Computed values

r2SCAN+rVV10 predicts that a (0001)-oriented CrTeI surface (space group R3m, no. 160) has a surface energy σ of 0.15 J m⁻². DFT-r2SCAN predicts that a (2 1 1)-oriented CdAs2 surface (space group I4_122, no. 98) (remark: may be polar) has a surface energy σ of 0.63 J m⁻². DFT-r2SCAN predicts that a (1 5 0)-oriented Ga2Be4Ge3SiN10 surface (space group C2, no. 5) (remark: may be polar) has a surface energy σ of 3.37 J m⁻². DFT-r2SCAN gives the (110) surface of ScPdAuGa (space group F-43m) a surface energy σ of 1.14 J m⁻². DFT-r2SCAN predicts that the (111) surface of TaRu3B (space group Pm-3m) has a surface energy σ of 2.72 J m⁻². r2SCAN+U gives the (110) surface of KFe2OF5 (space group P4/mmm) a surface energy σ of 0.67 J m⁻². r2SCAN+rVV10 predicts that a (2 1 1)-oriented BaSeS2 surface (space group P-42_1m, no. 113) has a surface energy σ of 0.60 J m⁻². r2SCAN+rVV10 gives the (201) surface of Mg2HfSe4 (space group Cmmm) a surface energy σ of 0.53 J m⁻². DFT-r2SCAN gives a (1 1 0)-oriented AlNiCo3Si3 surface (space group P1, no. 1) (treated as non-magnetic) a surface energy σ of 2.22 J m⁻². r2SCAN+rVV10 gives a (0001)-oriented Al2CS surface (space group P-3m1, no. 164) a surface energy σ of 0.13 J m⁻². DFT-r2SCAN gives a (01-11)-oriented Th2N2Se surface (space group P-3m1, no. 164) a surface energy σ of 0.82 J m⁻². DFT-r2SCAN gives a (0001)-oriented MnZrAs2 surface (space group P-3m1, no. 164) a surface energy σ of 0.51 J m⁻².